{"formula": "intermetallic MoTaNbAl9", "sg": "#42", "xc": "GAM", "density of states N(E) averaged over approximately EF ± 0.4 eV [states/eV per atom]": 0.328}
{"formula": "ordered SnS1.5Te0.5", "sg": "#31", "xc": "rVV10", "density of states N(E) averaged over approximately EF ± 0.4 eV [states/eV per atom]": 0.221}
{"formula": "Mo3As2P", "sg": "#155", "xc": "DFT (PBEsol)", "density of states N(E) averaged over approximately EF ± 0.4 eV [states/eV per atom]": 0.454, "Voigt–Reuss–Hill shear modulus [GPa]": 122.0, "Young's modulus E in the Hill approximation [GPa]": 307.3, "frequency of the highest optical mode at Γ in the computed cell [cm-1]": 362.3, "mixing energy relative to MoP and MoAs in the P-6m2 structure [meV per atom]": 17.09, "Poisson's ratio (Voigt–Reuss–Hill average)": 0.260}
{"formula": "BaInZnGa2", "sg": "F222", "xc": "HISS", "density of states N(E) averaged over approximately EF ± 0.4 eV [states/eV per atom]": 0.250, "frequency of the highest optical mode at Γ in the computed cell [cm-1]": 208.7}
{"formula": "In2B2As3Sb", "sg": "#8", "xc": "DFT (PBEsol)", "density of states N(E) averaged over approximately EF ± 0.4 eV [states/eV per atom]": 0.215}
{"formula": "ordered Zr3Sn0.5Si0.5", "sg": "#200", "xc": "DFT (r2SCAN)", "density of states N(E) averaged over approximately EF ± 0.4 eV [states/eV per atom]": 1.180, "frequency of the highest optical mode at Γ in the computed cell [cm-1]": 237.1, "mixing energy relative to Zr3Si and Zr3Sn in the Pm-3n structure [meV per atom]": 16.36}
{"formula": "1T-TiSe2", "xc": "r2SCAN+D3(BJ)", "density of states N(E) averaged over approximately EF ± 0.4 eV [states/eV per atom]": 0.311}
{"formula": "B2 NiMn", "xc": "vdW-DF-cx", "density of states N(E) averaged over approximately EF ± 0.4 eV [states/eV per atom]": 0.759, "spin polarization P close to the Fermi level [%]": -45.88, "largest local spin magnetic moment μ_spin [μB]": 3.559}
{"formula": "Ag2P2O7", "sg": "#12", "case": "shear strain of +3.38% between the [001] and [010] directions", "xc": "DFT (PBEsol)", "density of states N(E) averaged over approximately EF ± 0.4 eV [states/eV per atom]": 0.305, "strain-induced change in total energy [meV per atom]": 1.821, "σ_shear [GPa]": 1.332}
{"formula": "intermetallic Ba2SnBi", "sg": "#123", "xc": "DFT (r2SCAN)", "density of states N(E) averaged over approximately EF ± 0.4 eV [states/eV per atom]": 0.494, "frequency of the highest optical mode at Γ in the computed cell [cm-1]": 118.9}
{"formula": "rock-salt ScS", "xc": "revTPSS", "density of states N(E) averaged over approximately EF ± 0.4 eV [states/eV per atom]": 0.502}
{"formula": "intermetallic ZrCo4Cu", "sg": "#216", "xc": "DFT (r2SCAN)", "density of states N(E) averaged over approximately EF ± 0.4 eV [states/eV per atom]": 0.915, "spin polarization P close to the Fermi level [%]": -56.57, "largest local spin magnetic moment μ_spin [μB]": 1.701}
{"formula": "Al5Sb3O3", "sg": "#25", "xc": "DFT (r2SCAN)", "density of states N(E) averaged over approximately EF ± 0.4 eV [states/eV per atom]": 0.083}
{"formula": "Cd4Cu4S7Se", "sg": "P3m1", "xc": "r2SCAN+D4+SOC", "density of states N(E) averaged over approximately EF ± 0.4 eV [states/eV per atom]": 0.614}
{"formula": "niobium indium carbide Nb2InC", "sg": "#160", "xc": "r2SCAN+SOC", "density of states N(E) averaged over approximately EF ± 0.4 eV [states/eV per atom]": 0.381}
{"formula": "Mg6Hf2ZrIn3", "sg": "C2/m", "case": "at 4 GPa", "xc": "DFT (r2SCAN)", "density of states N(E) averaged over approximately EF ± 0.4 eV [states/eV per atom]": 0.398}
{"formula": "intermetallic Au5Ag", "sg": "#10", "xc": "DFT (r2SCAN)", "density of states N(E) averaged over approximately EF ± 0.4 eV [states/eV per atom]": 0.275}
{"formula": "intermetallic Sr2Ag3AuAl6", "sg": "#187", "xc": "MS-PBEl", "density of states N(E) averaged over approximately EF ± 0.4 eV [states/eV per atom]": 0.296, "mixing energy relative to SrAg2Al3 and SrAu2Al3 in the P6/mmm structure [meV per atom]": -0.837}
{"formula": "manganese nitride Mn2N", "sg": "#58", "xc": "hybrid DFT (HSE06)", "remark": "doubtful: it relaxed to a cell whose proportions differ from the given one's by over 8%", "density of states N(E) averaged over approximately EF ± 0.4 eV [states/eV per atom]": 0.139, "spin polarization P close to the Fermi level [%]": -25.66, "largest local spin magnetic moment μ_spin [μB]": 4.095, "observed": "Mn2N (ξ-Fe2N type, Pbcn): ordered moment = 1.4 μB (for Mn, 230 K, neutron diffraction)"}
{"formula": "manganese boride Mn2B", "sg": "#140", "xc": "HSE03", "density of states N(E) averaged over approximately EF ± 0.4 eV [states/eV per atom]": 0.618}
{"formula": "manganese telluride MnTe5", "sg": "#10", "xc": "PBEsol+SOC", "density of states N(E) averaged over approximately EF ± 0.4 eV [states/eV per atom]": 0.471, "largest local spin magnetic moment μ_spin [μB]": 3.685, "magnitude of the largest atomic orbital magnetic moment [μB]": 0.074}
{"formula": "TiAu4", "sg": "I4/m", "xc": "r2SCAN+rVV10", "density of states N(E) averaged over approximately EF ± 0.4 eV [states/eV per atom]": 0.707}
{"formula": "HfTi3Sn8", "sg": "P422", "xc": "r2SCAN+D3(BJ)-ATM", "density of states N(E) averaged over approximately EF ± 0.4 eV [states/eV per atom]": 0.538}
{"formula": "ZrSc2Pt3Pd3In3", "sg": "#44", "case": "under biaxial strain of +2% in the (100) plane", "xc": "hybrid DFT (HSE06)", "density of states N(E) averaged over approximately EF ± 0.4 eV [states/eV per atom]": 0.409, "strain-induced change in total energy [meV per atom]": 9.353, "average in-plane stress (tensile positive) [GPa]": 4.089}
{"formula": "Ta2VFeCo2", "sg": "C2/m", "xc": "DFT (PBEsol)", "density of states N(E) averaged over approximately EF ± 0.4 eV [states/eV per atom]": 1.139, "Voigt–Reuss–Hill shear modulus [GPa]": 124.5, "Young's modulus E in the Hill approximation [GPa]": 322.5, "frequency of the highest optical mode at Γ in the computed cell [cm-1]": 343.8, "mixing energy relative to Ta2VFe3 and Ta2VCo3 in the R-3m structure [meV per atom]": -2.189, "Poisson's ratio (Voigt–Reuss–Hill average)": 0.295}
{"formula": "ZrSnTaSe4Te2", "sg": "#8", "xc": "HISS", "density of states N(E) averaged over approximately EF ± 0.4 eV [states/eV per atom]": 0.194}
{"formula": "zirconium titanium niobium nitride Zr3TiNb2N6", "sg": "#12", "xc": "hybrid DFT (HSE06)", "density of states N(E) averaged over approximately EF ± 0.4 eV [states/eV per atom]": 0.295, "frequency of the highest optical mode at Γ in the computed cell [cm-1]": 596.4, "mixing energy relative to ZrNbN2 and ZrTiN2 in the P4/mmm structure [meV per atom]": -17.66}
{"formula": "Ge4As7N", "sg": "R3", "case": "on the lattice of Si4As7N", "xc": "vdW-DF2", "density of states N(E) averaged over approximately EF ± 0.4 eV [states/eV per atom]": 0.458}
{"formula": "intermetallic Y2Sc", "sg": "#63", "xc": "DFT (r2SCAN)", "density of states N(E) averaged over approximately EF ± 0.4 eV [states/eV per atom]": 1.664, "direction-averaged Drude plasma frequency [eV]": 3.310, "⟨ρλ⟩ (orientational average) [10⁻¹⁶ Ω m²]": 11.86}
{"formula": "intermetallic MgScCu2Ag2", "sg": "#44", "xc": "N12-SX", "density of states N(E) averaged over approximately EF ± 0.4 eV [states/eV per atom]": 0.397}
{"formula": "Hf3ScTi4P4", "sg": "I4mm", "xc": "DFT (PBEsol)", "density of states N(E) averaged over approximately EF ± 0.4 eV [states/eV per atom]": 0.542, "Voigt–Reuss–Hill shear modulus [GPa]": 96.80, "Young's modulus E in the Hill approximation [GPa]": 241.9, "frequency of the highest optical mode at Γ in the computed cell [cm-1]": 397.1, "mixing energy relative to ScTiP and HfTiP in the P4/nmm structure [meV per atom]": -5.248, "Poisson's ratio (Voigt–Reuss–Hill average)": 0.250}
{"formula": "cobalt nickel gallium germanide CoNi3Ga4Ge4", "sg": "#121", "xc": "hybrid DFT (HSE06)", "density of states N(E) averaged over approximately EF ± 0.4 eV [states/eV per atom]": 0.307, "mixing energy relative to CoGaGe and NiGaGe in the P4/nmm structure [meV per atom]": 38.54}